Computed values

| Formula | Symmetry | System | Functional | Remark | Result |
|---|---|---|---|---|---|
| hafnium zirconate | Pc | Zr-site La, spin magnetic moments of 2 and 1 μB in charge states +1 and 0, respectively | DFT-r2SCAN | the same atoms are lower as another defect; one charge would lose its carrier to a band; the host also self-traps holes; from an extrapolated curve; such barriers missed their lab check, and real ones can be far lower | classical barrier for hole capture at charge state 0 (configuration-coordinate diagram) 0.22 eV; ΔE_b for h⁺ capture (Marcus), initial charge state 0 0.22 eV |
| elemental silicon-I | - | substitutional Au dopant next to a substitutional S dopant, spin magnetic moments of 2 and 1 μB in charge states +1 and 0, respectively | HISS | the spin is unsure; from an extrapolated curve; such barriers missed their lab check, and real ones can be far lower | classical thermal barrier for electron capture from the 1D configuration-coordinate model, starting charge state +1 0.55 eV; classical barrier for hole capture at charge state 0 (configuration-coordinate diagram) 0.34 eV |
| α-aluminum(III) oxide | - | O-site F next to a vacant O site, M_tot = 0 μ_B at q = +3, M_tot = 1 μ_B at q = +2, metastable state at q = +3 | DFT-HSE06 | the pair isn't bound at some charges; such barriers missed their lab check, and real ones can be far lower | classical thermal barrier for electron capture from the 1D configuration-coordinate model, starting charge state +3 2.28 eV; Marcus barrier for electron capture in charge state +3 1.93 eV; classical barrier for hole capture at charge state +2 (configuration-coordinate diagram) 0.38 eV; ΔE_b for h⁺ capture (Marcus), initial charge state +2 0.34 eV |
| monoclinic ZrO2 | P21/c | Sr on Zr's site, net spin 0 μB at charge 0 and 1 μB at charge -1, in a metastable form at charge -1 | HISS | one charge is never the lowest (negative U); the carrier changes its orbital on the way; one vibration describes it poorly; from an extrapolated curve; such barriers missed their lab check, and real ones can be far lower | classical thermal barrier for electron capture from the 1D configuration-coordinate model, starting charge state 0 0.09 eV; Marcus barrier for electron capture in charge state 0 0.00 eV |
| wurtzite gallium mononitride | - | Ga-site Fe next to interstitial N, spin magnetic moments of 4 and 3 μB in charge states +2 and +1, respectively | DFT-r2SCAN | the spin is unsure; may be a broken-symmetry spin state; one charge would lose its carrier to a band; from an extrapolated curve; such barriers missed their lab check, and real ones can be far lower | classical thermal barrier for electron capture from the 1D configuration-coordinate model, starting charge state +2 0.71 eV; Marcus barrier for electron capture in charge state +2 1.26 eV; ΔE_b for h⁺ capture (Marcus), initial charge state +1 0.32 eV |
| InGaZnO4 | P2/m | Ga on Zn's site next to a vacancy of Zn, with its cations ordered, net spin 1 μB at charge +2 and 0 μB at charge +1 | DD-r2SCAN | one charge is never the lowest (negative U); such barriers missed their lab check, and real ones can be far lower | classical thermal barrier for electron capture from the 1D configuration-coordinate model, starting charge state +2 0.11 eV; Marcus barrier for electron capture in charge state +2 0.14 eV; ΔE_b for h⁺ capture (Marcus), initial charge state +1 0.00 eV |
| anatase titanium(IV) oxide | I41/amd | Ti-site Fe, spin magnetic moments of 4 and 3 μB in charge states +2 and +1, respectively | DFT-HSE06 | the same atoms are lower as another defect; the spin is unsure; the carrier changes its orbital on the way; from an extrapolated curve; such barriers missed their lab check, and real ones can be far lower | classical thermal barrier for electron capture from the 1D configuration-coordinate model, starting charge state +2 0.65 eV |
| zinc-blende gallium monoarsenide | F-43m | Ga-site Sn next to a vacant As site, M_tot = 1 μ_B at q = +1, M_tot = 0 μ_B at q = 0, metastable state at q = +1 | DD-r2SCAN | one charge is never the lowest (negative U); one vibration describes it poorly; such barriers missed their lab check, and real ones can be far lower | classical thermal barrier for electron capture from the 1D configuration-coordinate model, starting charge state +1 0.27 eV; Marcus barrier for electron capture in charge state +1 0.04 eV; ΔE_b for h⁺ capture (Marcus), initial charge state 0 0.00 eV |